{"formula": "La2PbI2", "sg": "P-3m1, #164", "case": "freestanding sheet, layer count 1", "xc": "HLE17", "ionization energy [eV]": 5.73}